Calculated properties

## a-In–Ga–Zn–O with cation ratio In:Ga:Zn = 2:1:1, defect-free
LAK on r2SCAN geometries results
remark: such values missed their lab check, which had only other elements; a learned potential made the glass
mean size of the quadrupole coupling C_Q of ¹¹⁵In (mean over 8 quenched samples): 195 MHz
mean size of the quadrupole coupling C_Q of ¹¹⁵In (lowest of 8 quenched samples): 181 MHz
mean size of the quadrupole coupling C_Q of ¹¹⁵In (highest of 8 quenched samples): 207 MHz
scatter (1σ) of the mean size of the quadrupole coupling C_Q of ¹¹⁵In (over 8 quenched samples): 9 MHz

## amorphous indium gallium oxide with an atomic In:Ga ratio of 1:1, 36 In atoms, defect-free, quenched sample 8
LAK on r2SCAN geometries results
remark: such values missed their lab check, which had only other elements; a learned potential made the glass
mean size of the quadrupole coupling C_Q of ¹¹⁵In (over all): 226 MHz
mean size of the quadrupole coupling C_Q of ¹¹⁵In (over the 17 bonded to 5 O): 237 MHz
mean size of the quadrupole coupling C_Q of ¹¹⁵In (over the 18 bonded to 6 O): 220 MHz

## amorphous indium gallium oxide with an atomic In:Ga ratio of 2:1, 48 In atoms, defect-free, quenched sample 8
LAK on r2SCAN geometries results
remark: such values missed their lab check, which had only other elements; a learned potential made the glass
mean size of the quadrupole coupling C_Q of ¹¹⁵In (over all): 215 MHz
mean size of the quadrupole coupling C_Q of ¹¹⁵In (over the 14 bonded to 5 O): 218 MHz
mean size of the quadrupole coupling C_Q of ¹¹⁵In (over the 30 bonded to 6 O): 214 MHz
mean size of the quadrupole coupling C_Q of ¹¹⁵In (over the 4 bonded to 7 O): 218 MHz